Computed values

## rhombohedral perovskite AlLaO₃, V(La)–Hᵢ pair, charge -2, C2 symmetry, local vibrational mode: the highest of 2, mainly a stretch of O-H
PBEsol at r2SCAN's lattice results
harmonic wavenumber: 3568 cm-1

## α-cristobalite SiO₂(101) with OSi(CH3)3 and OH surface densities of 2.4 and 2.4 nm⁻², respectively, band of the bend of OH bonded to Si (mixed with the Si-O stretch of OH bonded to Si; motion of the slab's own bonds; one mode per cell) at the reacting site before the step O-H* + SiMe3(NMe2) → O-SiMe3* + HNMe2, 1.6 nm² cell
DFT (PBEsol) results
remark: such values missed their lab check in r2SCAN+rVV10; one of several forms of this termination; less sure, as it couples to atoms that were held
harmonic wavenumber: 842 cm-1

## OH/NH-terminated β-Si₃N₄(0001) (6.0 OH nm⁻², 6.0 NH nm⁻²), gain peak (mostly the antisymmetric deformation of CH3 bonded to Si) in the infrared difference spectrum (after less before, reacting groups only, field normal to the surface, 20 cm-1 line width) of the step O-H* + SiMe3(NMe2) → O-SiMe3* + HNMe2, 1.5 nm² cell
r2SCAN+rVV10 results
remark: such values missed their lab check in r2SCAN+rVV10; the product may have lower forms
harmonic wavenumber: 1464 cm-1

## diamond (C), Cᵢ–Cᵢ pair, charge 0, C1 symmetry, further mode above the host's phonon bands: the 4th highest of 8 calculated, largest on a C with 4 C as neighbours
DFT (r2SCAN) results
remark: the defect has a further local mode, which wasn't calculated
harmonic wavenumber: 1447 cm-1

## uncovered GaN(10-10), band of the antisymmetric deformation of CH3 bonded to N (the higher in wavenumber of 2 such; 2 modes per cell) at the reacting site after the step SiMe3(NMe2) → SiMe3* + NMe2*, 1.0 nm² cell
DFT (PBEsol) results
remark: the product may have lower forms
harmonic wavenumber (intensity-weighted mean): 1428 cm-1

## hydroxylated α-Al₂O₃(0001) surface with 15.3 bridging OH groups per nm², band of the bend of OH bonded to two Al (mixed with the Mo-F stretch of F bonded to Mo; the 4th highest in wavenumber of 4 such; one mode per cell) at the reacting site before the step O-H* + O-MoF5* → (O)2MoF4* + HF (earlier: MoF6 binds at O-H and loses F as HF), 1.4 nm² cell
rev-vdW-DF2 results
remark: such values missed their lab check in r2SCAN+rVV10; less sure, as it couples to atoms that were held
harmonic wavenumber: 707 cm-1

## clean Mo(110) surface, band of the symmetric Si-C stretch of CH3 bonded to Mo and Si (one mode per cell) at the reacting site after the step SiHMe3 → SiMe3* + H*, 1.1 nm² cell
DFT (PBEsol) results
remark: such values missed their lab check in r2SCAN+rVV10; the product may have lower forms
harmonic wavenumber: 584 cm-1

## H-terminated Ge(100)-(2×1) (one H per dimer atom), band of the N-C stretch of CH2 bonded to C and N (mixed with the N-C stretch of CH3 bonded to N; the lower in wavenumber of 2 such; one mode per cell) at the reacting site after the step Ge-H* + Hf(NEtMe)4 → Ge-Hf(NEtMe)3* + HNEtMe, 1.3 nm² cell
DFT (PBEsol) results
remark: the product may have lower forms
harmonic wavenumber: 1166 cm-1

## 2×1 reconstruction of clean Si₀.₂₅Ge₀.₇₅(001), band of the Si-H stretch of SiH2 bonded to C and Si (2 modes per cell) at the reacting site after the step SiH3CH3(g) → SiH2CH3* + H* (at the two atoms of one dimer (bare Si and bare Si)), 2.5 nm² cell
DFT (PBEsol) results
remark: the product may have lower forms
harmonic wavenumber (intensity-weighted mean): 2118 cm-1

## zinc-blende AlAs in F-43m, C on As's site next to a vacancy of As, charge +2, Cs symmetry, local vibrational mode: the 2nd highest of 8
HSE06 at r2SCAN's lattice results
remark: the structure may be metastable in r2SCAN
harmonic wavenumber (64-site cell, one k-point): 631 cm-1

## 2H-MoS₂ in No. 194, N(S) center, 2H polytype, at the measured lattice, charge -1, C3v symmetry, local vibrational mode: the highest of 3
DFT (PBEsol) results
harmonic wavenumber: 572 cm-1

## InGaZnO₄ (amorphous, surface OH: 6.9 nm⁻²), loss peak (mostly the O-H stretch of weakly hydrogen-bonded OH bonded to two Zn) in the infrared difference spectrum (after less before, reacting groups only, field normal to the surface, 20 cm-1 line width) of the step O-H* + O-MoO2Cl* → (O)2MoO2* + HCl (earlier: MoO2Cl2 binds at O-H and loses Cl as HCl), 1.2 nm² cell
r2SCAN+rVV10 results
remark: such values missed their lab check in r2SCAN+rVV10; one small patch, and a learned potential made the glass; the product may have lower forms
harmonic wavenumber: 3728 cm-1

## hexagonal La₂O₃ in No. 164, Al(La)–Zr(La) pair, charge +1, C1 but nearly Cs symmetry, local vibrational mode: the 3rd highest of 4 found about its light atoms
PBEsol at r2SCAN's lattice results
remark: its lab check passed, but had no case like this
harmonic wavenumber: 623 cm-1

## β-Ga₂O₃ in No. 12, Ca(Ga)–N(O) pair, charge +3, at a 6-fold site of Ga and a 3-fold site of O, C1 symmetry, local vibrational mode: the highest of 2
HSE06 at r2SCAN's lattice results
remark: its lab check passed, but had no case like this
harmonic wavenumber: 1167 cm-1

## hydroxylated monoclinic HfO2(001), with 7.6 bridging OH per nm², band of the Hf-Cl stretch of Cl bonded to Hf (one mode per cell) at the reacting site after the step O-H* + O-HfCl3* → (O)2HfCl2* + HCl (earlier: HfCl4 binds at O-H and loses Cl as HCl; one surface proton had also moved), 1.1 nm² cell
r2SCAN+rVV10 results
remark: such values missed their lab check in r2SCAN+rVV10; the product may have lower forms; less sure, as it couples to atoms that were held
harmonic wavenumber: 369 cm-1
harmonic wavenumber with D in place of H: 366 cm-1

## CuAu-type GaInAs₂, Be(Ga)–Te(As) pair, In and Ga in alternate (001) planes (the real alloy is mostly random), charge 0, Cs symmetry, local vibrational mode: the 3rd highest of 3
DFT (r2SCAN) results
harmonic wavenumber: 359 cm-1
harmonic wavenumber (64-site cell, one k-point): 359 cm-1